Calculated properties

When phosphorus at the silicon position (site 4 of 5) in Si<sub>5</sub>Ge<sub>3</sub>Sn<sub>2</sub> (Cm, monoclinic) (1 of 15 replaced) is calculated with DFT (PBE), the lattice parameter along the a axis is 7.109 Å, the unit-cell edge length b is 4.086 Å, the lattice parameter c is 16.86 Å, the average distance from the impurity site to the 4 nearest atoms is 2.515 Å and the relative change in mean atomic volume is -0.154 %.

We ran r2SCAN meta-GGA on aluminum at the tin position in SiSn (R-3m, rhombohedral) (x_Al = 25%) and found that its density of states within about 0.4 eV of the Fermi energy is 0.205 states/eV per atom.

We ran MEAM (force field) on the (001) surface of face-centered cubic Co (slab thickness = 19.4 Å) and found that its surface energy per unit area is 2.28 J/m². Experimentally, Co (Fm-3m) has a mean surface energy of 2.282 J/m² (high temperature, near melting point).

We ran DFT (PBE) on the neutral titanium self-interstitial in TiSiC<sub>2</sub> (R3m, rhombohedral) (28 atoms per supercell) and found that its maximum host-atom displacement is 0.955 Å.